Calculations on an O atom (neighbours Ga at 1.88 Å (which has 3 O), Ga at 2.01 Å (4 O), Zn at 2.07 Å (5 O), In at 2.30 Å (5 O); 2.92 Å from the defect) at an O vacancy (charge +1; the missing O was bonded to 2 Ga and 1 Zn; nearest metals Ga at 1.7 Å, Ga at 1.8 Å, Zn at 2.0 Å, Ga at 2.7 Å and Zn at 3.4 Å) in a-In–Ga–Zn–O with cation ratio In:Ga:Zn = 1:3:2 with HSE06 on r²SCAN geometries (remark: a learned potential made the glass; this form is never the stable one in HSE06) yield a local s spin magnetization inside the PAW sphere of 0.006 electrons and a p contribution to the atom's net spin in its projector augmented-wave (PAW) sphere of 0.055 electrons.
With r²SCAN, we obtain for a Zn atom (neighbours O at 1.93, 1.94, 2.05 and 2.05 Å; H at 1.87 Å; nearest metal Zn at 2.85 Å; 1.87 Å from the defect) at interstitial H (charge 0; as H on metal; nearest metals Zn at 1.7 Å, Zn at 1.9 Å, Zn at 2.5 Å, Zn at 3.1 Å and Zn at 3.1 Å) in amorphous In-Zn mixed oxide with a molar In-to-Zn ratio of 1:1 (remark: a learned potential made the glass; the structure isn't a minimum in HSE06; this form is never the stable one in HSE06) a local s spin magnetization inside the PAW sphere of -0.009 electrons, a p contribution to the atom's net spin in its projector augmented-wave (PAW) sphere of -0.001 electrons and a local d spin magnetization in the PAW sphere of 0.052 electrons.
With LAK on r²SCAN geometries, we obtain for an H atom (neighbours Ga at 1.59 Å (which has 3 O), Zn at 2.02 Å (4 O); nearest O at 2.46 and 2.69 Å) at an O vacancy holding one H (charge 0; as H on metal; the missing O was bonded to 2 In, 1 Ga and 1 Zn; nearest metals Zn at 2.0 Å, Ga at 2.2 Å, In at 2.6 Å, In at 2.9 Å and Ga at 3.2 Å) in underdense amorphous InGaZnO4 of density 4.75 g/cm³ (remark: a learned potential made the glass; this form is never the stable one in HSE06) a local s spin magnetization inside the PAW sphere of 0.002 electrons.
With r²SCAN, we obtain for a Ga atom (neighbours O at 1.92, 1.96, 1.98, 2.00, 2.00 and 2.05 Å; nearest metal Ga at 2.86 Å; 4.53 Å from the defect) at an O vacancy (charge +1; the missing O was bonded to 2 In and 1 Ga; nearest metals Ga at 1.9 Å, In at 2.1 Å, In at 2.7 Å, Ga at 3.5 Å and Ga at 3.5 Å) in amorphous In-Ga mixed oxide with a molar In-to-Ga ratio of 1:2 (remark: a learned potential made the glass; this form is never the stable one in HSE06) a local s spin magnetization inside the PAW sphere of 0.002 electrons, a p contribution to the atom's net spin in its projector augmented-wave (PAW) sphere of 0.000 electrons and a local d spin magnetization in the PAW sphere of 0.000 electrons.
Calculations on a Zn atom (neighbours O at 1.89, 1.93, 1.95 and 1.95 Å; nearest metal Zn at 2.73 Å; 4.03 Å from the defect) at interstitial H (charge 0; as H on metal; nearest metals Zn at 1.7 Å, Zn at 2.0 Å, Zn at 2.2 Å, Zn at 2.7 Å and Zn at 2.8 Å) in amorphous In-Zn mixed oxide with a molar In-to-Zn ratio of 1:3 with HSE06 on r²SCAN geometries (remark: a learned potential made the glass; the structure isn't a minimum in HSE06; this form is never the stable one in HSE06) yield a local s spin magnetization inside the PAW sphere of 0.001 electrons, a p contribution to the atom's net spin in its projector augmented-wave (PAW) sphere of 0.004 electrons and a local d spin magnetization in the PAW sphere of 0.004 electrons.
Calculations on a Ga atom (neighbours O at 1.87, 1.88, 1.95 and 2.01 Å; H at 2.12 Å; nearest metal Ga at 2.63 Å; 1.9 Å from the defect) at an O vacancy holding one H (charge 0; as H on metal; the missing O was bonded to 3 Ga; nearest metals Ga at 1.7 Å, Ga at 1.9 Å, Ga at 2.1 Å, Ga at 2.8 Å and Ga at 3.1 Å) in amorphous-phase Ga2O3 with LAK on r²SCAN geometries (remark: a learned potential made the glass; this form is never the stable one in HSE06) yield a local s spin magnetization inside the PAW sphere of 0.059 electrons, a p contribution to the atom's net spin in its projector augmented-wave (PAW) sphere of 0.044 electrons and a local d spin magnetization in the PAW sphere of 0.013 electrons.
With LAK on r²SCAN geometries, we obtain for an O atom (neighbours Ga at 1.81 Å (which has 3 O), Ga at 1.87 Å (4 O), In at 2.25 Å (5 O); 2.86 Å from the defect) at an O vacancy (charge +1; the missing O was bonded to 2 Ga and 1 Zn; nearest metals Ga at 1.8 Å, Ga at 1.8 Å, Zn at 2.7 Å, Ga at 3.5 Å and Zn at 3.5 Å) in a-In–Ga–Zn–O with cation ratio In:Ga:Zn = 2:3:1 (remark: a learned potential made the glass; this form is never the stable one in HSE06) a local s spin magnetization inside the PAW sphere of 0.003 electrons and a p contribution to the atom's net spin in its projector augmented-wave (PAW) sphere of 0.068 electrons.
Calculations on an H atom (neighbours Zn at 1.66 Å (which has 3 O), Zn at 1.73 Å (3 O); nearest O at 2.52 and 2.53 Å) at interstitial H (charge 0; as H on metal; nearest metals Zn at 1.7 Å, Zn at 1.7 Å, Zn at 2.8 Å, Zn at 3.0 Å and Zn at 3.1 Å) in a-In–Ga–Zn–O with cation ratio In:Ga:Zn = 1:3:6 with HSE06 on r²SCAN geometries (remark: a learned potential made the glass; the structure isn't a minimum in HSE06; this form is never the stable one in HSE06) yield a local s spin magnetization inside the PAW sphere of 0.137 electrons.
With r²SCAN, we obtain for an In atom (neighbours O at 2.09, 2.11, 2.13, 2.17 and 2.22 Å; nearest metal Ga at 3.08 Å; 2.53 Å from the defect) at an O vacancy (charge +1; the missing O was bonded to 1 In and 3 Ga; nearest metals Ga at 1.8 Å, Ga at 2.1 Å, Ga at 2.5 Å, In at 2.5 Å and Ga at 3.2 Å) in amorphous In-Ga-Zn oxide (In:Ga:Zn = 1:4:1) (remark: a learned potential made the glass; this form is never the stable one in HSE06) a local s spin magnetization inside the PAW sphere of 0.001 electrons, a p contribution to the atom's net spin in its projector augmented-wave (PAW) sphere of -0.001 electrons and a local d spin magnetization in the PAW sphere of 0.000 electrons.
Calculations on an O atom (neighbours Zn at 1.92 Å (which has 4 O), Zn at 2.10 Å (4 O), In at 2.12 Å (5 O), In at 2.29 Å (4 O); 2.8 Å from the defect) at an O vacancy (charge +1; the missing O was bonded to 3 In and 1 Zn; nearest metals In at 1.9 Å, In at 2.1 Å, In at 2.7 Å, Zn at 2.7 Å and In at 3.6 Å) in a-In–Ga–Zn–O with cation ratio In:Ga:Zn = 5:1:3 with r²SCAN (remark: a learned potential made the glass; it may ionize in a larger cell; this form is never the stable one in HSE06) yield a local s spin magnetization inside the PAW sphere of 0.006 electrons and a p contribution to the atom's net spin in its projector augmented-wave (PAW) sphere of 0.046 electrons.
Calculations on a Zn atom (neighbours O at 1.89, 1.89 and 1.91 Å; H at 1.86 Å; nearest metal Zn at 3.04 Å; 1.86 Å from the defect) at an O vacancy holding two H (charge +1; as H2; the missing O was bonded to 2 In, 1 Ga and 1 Zn; nearest metals Zn at 2.3 Å, In at 2.3 Å, In at 2.5 Å, Ga at 2.5 Å and In at 3.3 Å) in a-In–Ga–Zn–O with cation ratio In:Ga:Zn = 1:2:1 with r²SCAN (remark: a learned potential made the glass; this form is never the stable one in HSE06) yield a local s spin magnetization inside the PAW sphere of 0.014 electrons, a p contribution to the atom's net spin in its projector augmented-wave (PAW) sphere of 0.030 electrons and a local d spin magnetization in the PAW sphere of 0.013 electrons.
Calculations on a Zn atom (neighbours O at 1.83, 1.89 and 2.00 Å; H at 1.69 Å; nearest metal Zn at 2.65 Å; 1.69 Å from the defect) at an O vacancy holding two H (charge +1; as two H on metals; the missing O was bonded to 2 In, 1 Ga and 1 Zn; nearest metals In at 2.1 Å, In at 2.1 Å, Ga at 2.3 Å, Zn at 2.8 Å and Ga at 3.3 Å) in a-In–Ga–Zn–O with cation ratio In:Ga:Zn = 3:1:2 with LAK on r²SCAN geometries (remark: a learned potential made the glass; this form is never the stable one in HSE06) yield a local s spin magnetization inside the PAW sphere of -0.015 electrons, a p contribution to the atom's net spin in its projector augmented-wave (PAW) sphere of 0.015 electrons and a local d spin magnetization in the PAW sphere of 0.096 electrons.
With LAK on r²SCAN geometries, we obtain for a Ga atom (neighbours O at 1.81, 1.82, 1.82 and 1.93 Å; nearest metal Ga at 2.87 Å; 3.09 Å from the defect) at an O vacancy holding one H (charge 0; as H on metal; the missing O was bonded to 2 Ga and 1 Zn; nearest metals Ga at 1.8 Å, Ga at 2.0 Å, Zn at 2.4 Å, Ga at 3.1 Å and Ga at 3.1 Å) in amorphous Ga-Zn mixed oxide with a molar Ga-to-Zn ratio of 5:1 (remark: a learned potential made the glass; this form is never the stable one in HSE06) a local s spin magnetization inside the PAW sphere of -0.002 electrons, a p contribution to the atom's net spin in its projector augmented-wave (PAW) sphere of -0.004 electrons and a local d spin magnetization in the PAW sphere of 0.000 electrons.
With LAK on r²SCAN geometries, we obtain for an H atom (neighbours Zn at 1.75 Å (which has 3 O), In at 2.11 Å (5 O), Zn at 2.20 Å (4 O); nearest O at 2.74 and 2.93 Å) at an O vacancy holding one H (charge 0; as H on metal; the missing O was bonded to 1 In and 3 Zn; nearest metals Zn at 1.9 Å, Zn at 2.2 Å, In at 2.2 Å, Zn at 2.4 Å and Zn at 3.2 Å) in a-In–Ga–Zn–O with cation ratio In:Ga:Zn = 2:1:3 (remark: a learned potential made the glass; it may ionize in a larger cell; this form is never the stable one in HSE06) a local s spin magnetization inside the PAW sphere of 0.003 electrons.
Calculations on a Zn atom (neighbours O at 1.93, 1.98, 2.01 and 2.08 Å; H at 1.70 Å; nearest metal In at 2.92 Å; 1.7 Å from the defect) at interstitial H (charge 0; as H on metal; nearest metals Zn at 1.7 Å, In at 2.5 Å, In at 2.7 Å, Zn at 2.9 Å and In at 3.1 Å) in a-In–Ga–Zn–O with cation ratio In:Ga:Zn = 4:1:1 with HSE06 on r²SCAN geometries (remark: a learned potential made the glass; the structure isn't a minimum in HSE06; this form is never the stable one in HSE06) yield a local s spin magnetization inside the PAW sphere of -0.011 electrons, a p contribution to the atom's net spin in its projector augmented-wave (PAW) sphere of 0.002 electrons and a local d spin magnetization in the PAW sphere of 0.063 electrons.
Calculations on a Ga atom (neighbours O at 1.84, 1.86, 1.94 and 2.13 Å; nearest metal Zn at 2.52 Å; 2.67 Å from the defect) at an O vacancy holding one H (charge 0; as H on metal; the missing O was bonded to 3 Ga; nearest metals Ga at 1.5 Å, Ga at 2.0 Å, Ga at 2.7 Å, Zn at 2.8 Å and Zn at 3.4 Å) in amorphous Ga-Zn mixed oxide with a molar Ga-to-Zn ratio of 2:1 with HSE06 on r²SCAN geometries (remark: a learned potential made the glass; this form is never the stable one in HSE06) yield a local s spin magnetization inside the PAW sphere of 0.060 electrons, a p contribution to the atom's net spin in its projector augmented-wave (PAW) sphere of 0.063 electrons and a local d spin magnetization in the PAW sphere of 0.018 electrons.
Calculations on an H atom (neighbours Ga at 1.63 Å (which has 4 O), Zn at 1.86 Å (4 O); nearest O at 2.52 and 2.54 Å) at an O vacancy holding one H (charge 0; as H on metal; the missing O was bonded to 2 Ga and 1 Zn; nearest metals Zn at 1.8 Å, Ga at 1.9 Å, Zn at 2.5 Å, Ga at 2.8 Å and Ga at 3.3 Å) in amorphous Ga-Zn oxide (Ga:Zn = 1:1) with LAK on r²SCAN geometries (remark: a learned potential made the glass; this form is never the stable one in HSE06) yield a local s spin magnetization inside the PAW sphere of 0.002 electrons.
With r²SCAN, we obtain for an In atom (neighbours O at 2.09, 2.11, 2.16, 2.18 and 2.20 Å; nearest metal In at 3.22 Å; 4.87 Å from the defect) at an O vacancy (charge +1; the missing O was bonded to 3 In; nearest metals In at 1.9 Å, In at 2.2 Å, In at 2.3 Å, Ga at 3.0 Å and Zn at 3.1 Å) in a-In–Ga–Zn–O with cation ratio In:Ga:Zn = 4:2:3 (remark: a learned potential made the glass; it may ionize in a larger cell; this form is never the stable one in HSE06) a local s spin magnetization inside the PAW sphere of 0.004 electrons, a p contribution to the atom's net spin in its projector augmented-wave (PAW) sphere of 0.002 electrons and a local d spin magnetization in the PAW sphere of 0.001 electrons.
With HSE06 on r²SCAN geometries, we obtain for an O atom (neighbours Ga at 1.82 Å (which has 5 O), Zn at 2.00 Å (5 O), In at 2.14 Å (6 O); 8.02 Å from the defect) with the most spin in its sphere at interstitial H (charge 0; as H on metal; nearest metals Ga at 1.8 Å, In at 2.0 Å, Zn at 2.4 Å, In at 2.5 Å and Ga at 2.8 Å) in a-In–Ga–Zn–O with cation ratio In:Ga:Zn = 3:2:1 (remark: a learned potential made the glass; the structure isn't a minimum in HSE06; this form is never the stable one in HSE06) a local s spin magnetization inside the PAW sphere of 0.003 electrons and a p contribution to the atom's net spin in its projector augmented-wave (PAW) sphere of 0.128 electrons.
Calculations on an H atom (neighbours Zn at 1.70 Å (which has 3 O), Zn at 1.86 Å (4 O); nearest O at 2.51 and 2.54 Å; H at 2.27 Å) with the most spin in its sphere at an O vacancy holding two H (charge +1; as two H on metals; the missing O was bonded to 1 Ga and 2 Zn; nearest metals Ga at 1.9 Å, Zn at 2.0 Å, Zn at 2.2 Å, Zn at 3.2 Å and Ga at 3.3 Å) in a-In–Ga–Zn–O with cation ratio In:Ga:Zn = 1:1:2 with LAK on r²SCAN geometries (remark: a learned potential made the glass; the structure isn't a minimum in HSE06; this form is never the stable one in HSE06) yield a local s spin magnetization inside the PAW sphere of 0.168 electrons.
Calculations on a Zn atom (neighbours O at 1.94, 1.97 and 2.00 Å; nearest metal Zn at 2.95 Å; 1.91 Å from the defect) with the most spin in its sphere at an O vacancy (charge +1; the missing O was bonded to 4 Zn; nearest metals Zn at 1.8 Å, Zn at 1.9 Å, Zn at 2.0 Å, Zn at 3.0 Å and Zn at 3.3 Å) in a-In–Ga–Zn–O with cation ratio In:Ga:Zn = 1:1:4 with HSE06 on r²SCAN geometries (remark: a learned potential made the glass; it may ionize in a larger cell; this form is never the stable one in HSE06) yield a local s spin magnetization inside the PAW sphere of 0.095 electrons, a p contribution to the atom's net spin in its projector augmented-wave (PAW) sphere of 0.056 electrons and a local d spin magnetization in the PAW sphere of -0.006 electrons.
With r²SCAN, we obtain for an O atom (neighbours Ga at 1.91 Å (which has 4 O), Ga at 1.92 Å (4 O), In at 2.12 Å (5 O); 1.93 Å from the defect) at an O vacancy (charge +1; the missing O was bonded to 1 In and 2 Ga; nearest metals Ga at 1.6 Å, Ga at 1.7 Å, In at 2.6 Å, Ga at 3.3 Å and In at 3.7 Å) in amorphous In-Ga mixed oxide with a molar In-to-Ga ratio of 1:5 (remark: a learned potential made the glass; this form is never the stable one in HSE06) a local s spin magnetization inside the PAW sphere of 0.009 electrons and a p contribution to the atom's net spin in its projector augmented-wave (PAW) sphere of 0.045 electrons.
With r²SCAN, we obtain for a Zn atom (neighbours O at 1.86 and 1.89 Å; nearest metal Zn at 2.65 Å; 2.22 Å from the defect) with the most spin in its sphere at an O vacancy holding one H (charge 0; as H on metal; the missing O was bonded to 1 In and 3 Zn; nearest metals Zn at 2.0 Å, Zn at 2.2 Å, Zn at 2.3 Å, In at 2.4 Å and Zn at 2.7 Å) in amorphous In-Zn oxide (In:Zn = 1:2) (remark: a learned potential made the glass; it may ionize in a larger cell; this form is never the stable one in HSE06) a local s spin magnetization inside the PAW sphere of 0.062 electrons, a p contribution to the atom's net spin in its projector augmented-wave (PAW) sphere of 0.059 electrons and a local d spin magnetization in the PAW sphere of 0.018 electrons.